We ran r2SCAN+U on Br$_{8}$Mn$_{5}$ (space group C2/m) and found that its cell volume per atom is 28.9 Å³/atom.
When AlGaLu$_{2}$O$_{6}$ (space group Ibca) is calculated with HSE06 hybrid DFT, the net spin moment is 0.00 μB per atom.
When Cu$_{2}$P$_{2}$Zr (space group P-3m1) is calculated with r2SCAN meta-GGA, the rigidity modulus is 67 GPa and the Young's modulus is 173 GPa.
When GaKMo$_{2}$O$_{8}$ (space group P-3) is calculated with r2SCAN meta-GGA, the net spin moment is 0.00 μB per atom.
We ran r2SCAN meta-GGA on As$_{2}$CuMn$_{2}$Ni (space group P-4m2) and found that its ΔE$_{f}$ is -0.30 eV per atom.
We ran r2SCAN meta-GGA on YCu2As2 (space group P-3m1) and found that its net spin moment is 0.00 μB per atom.
When As$_{2}$BaSn$_{2}$ (space group P-3m1) is calculated with HSE06 hybrid DFT, the cell volume per atom is 31.6 Å³/atom.
We ran r2SCAN meta-GGA on BaLiNbO$_{4}$ (space group I-4) and found that its net spin moment is 0.00 μB per atom.
When Co$_{2}$LaNSb (space group Cmcm) is calculated with r2SCAN meta-GGA, the cell volume per atom is 16.3 Å³/atom.
We ran r2SCAN meta-GGA on Gd$_{2}$HgPd$_{4}$Pt (space group P4/mmm) and found that its rigidity modulus is 44 GPa and its Young's modulus is 119 GPa.
We ran r2SCAN+rVV10 on FOV (space group Pmn2$_{1}$) and found that its volumetric mass density is 4.42 g cm⁻³, its E$_{hull}$ (compound itself excluded from the hull) is -38 meV atom⁻¹ and its crystal binding energy relative to isolated atoms is 5.90 eV per atom. Experimentally, FOV (rutile, P42/mnm) has a density of 4.41 g/cm³ (X-ray density, X-ray cell).
When BiO$_{3}$Sc (space group R3c) is calculated with PBEsol, fully quasi-harmonic, the fully quasi-harmonic average linear thermal expansivity at 300 K using the PBEsol functional is 8.4 10⁻⁶/K.